Formula  System  Functional  Remark  Result
B1 tantalum(IV) carbide  r2SCAN lattice parameters and atomic positions  r2SCAN + Boltzmann transport with a constant mean free path  this method missed its lab check  295 K ordinary Hall coeff. (low field, − for electrons, + for holes) -0.961 ×10⁻¹⁰ m³/C
B2 nickel monoaluminide  substitutional Li impurity at the Ni site  DFT-PBEsol  not checked against measurements  triply degenerate eigenvalue of the elastic dipole tensor (> 0 for dilatation of the crystal) 2.7 eV
substrate-free ZrO2 film with a thickness of 8 cation layers, cut parallel to the (101) plane of the polar Pca21 crystal  c-axis polarization, 37 Å² cell, 4 H2O added to each surface, 1 H⁺ relocated from the positively poled to the negatively poled surface  r2SCAN+rVV10  not checked against measurements  normalised mid-film polar displacement δ/δ_bulk along the bulk displacement direction 102 %; magnitude of the cation off-centring relative to the anions, parallel to the surface, at the centre of the film 0.198 angstrom; out-of-plane cation displacement relative to the anions at the slab centre (towards the positive face) 0.219 angstrom
gas-phase reaction Hf(CH3O)(MeCp)2(CH3) + cyclo[OSiH2OSiH2] → Hf(OSiH2OSiH2CH3)(CH3O)(MeCp)2  second reactant: a molecular model of a siloxane ring of two Si; surface modeled: silica  transition-state theory with Eckart tunneling on PBE0-D3(BJ)//ωB97X-D3(BJ)  not checked against measurements  log10 of the bimolecular rate constant in cm³/(molecule·s) at 100 °C (high-pressure limit) -20.4; log10 of the bimolecular rate constant in cm³/(molecule·s) at 200 °C (high-pressure limit) -19.5; log10 of the bimolecular rate constant in cm³/(molecule·s) at 300 °C (high-pressure limit) -18.8; log10 of the bimolecular rate constant in cm³/(molecule·s) at 400 °C (high-pressure limit) -18.3
gas-phase dissociation GeH2(vinyl) → GeH2 + C2H3  -  B2GP-PLYP-D3(BJ)//ωB97X-D3(BJ)  not checked against measurements  bond strength (BDE, 0 K) 2.61 eV
bare W(110)  Br atom (bonded to Hf, and to W of the surface; one of 2 alike) of intact adsorbed HfBr4, coverage 0.88 per nm²  r2SCAN+rVV10  at best metastable, as a reacted form is lower  Br-Hf bond distance 2.65 angstrom; bond length between adsorbate Br and surface W 2.75 angstrom; height h above the top non-H atom of the adsorbate-free slab 2.9 angstrom
CaTiO3 in the perovskite structure with 2 La and 2 Ga substituting for Ca and Ti, respectively, per 8 f.u.  one quasirandom cell at its zero-stress lattice parameters, Pm space group, pseudocubic axes ordered a ≤ b ≤ c  PBEsol on r2SCAN+rVV10 geometries  not checked against measurements  average Born effective charge of Ti along the a axis 6.76 e; mean Born effective charge Z*bb of Ti 6.43 e; average Born effective charge of Ti along the c axis 6.24 e; average Born effective charge of Ga along the a axis 3.34 e; mean Born effective charge Z*bb of Ga 4.12 e; average Born effective charge of Ga along the c axis 4.09 e
antipolar orthorhombic (Pbca) HfO2 with Sr on 9.38% of the cation sites and compensating vacancies on 4.69% of the O sites  stress-free, one quasi-random Hf29Sr3O61 cell  DFT-PBEsol  not checked against measurements  theoretical energy gap (counting any defect levels) 3.96 eV